[r2SCAN] amorphous indium gallium zinc oxide with an atomic ratio of In:Ga:Zn = 1:1:4, Ga atom (bonded to 4 O; 3.67 Å from the defect) at an O vacancy holding two H (charge 0; as two H on metals; the missing O was bonded to 2 In and 2 Zn; nearest metals In at 2.0 Å, Zn at 2.1 Å, Zn at 2.2 Å, In at 2.9 Å and Ga at 3.1 Å) (remark: such values missed their lab check; a learned potential made the glass): C_Q (e²qQ/h) of ⁷¹Ga = -25.4 MHz, EFG asymmetry parameter η = 0.59
[optB88-vdW//rev-vdW-DF2] reaction Co(iPr-amd)2* → Co(CH3CH(CH3)NC(CH2)NCH(CH3)CH3)(iPr-amd)* + H* on Si-terminated CoSi2(111) precovered with 4.0 I per nm², 1.49 nm² cell, iPr-amd: N,N'-diisopropylacetamidinate (remark: the same calculation in rev-vdW-DF2 missed its lab check on clean surfaces' barriers; it binds differently on the clean surface): coverage-induced shift of the transition-state energy from its clean-surface value, both relative to the gas phase = 1.68 eV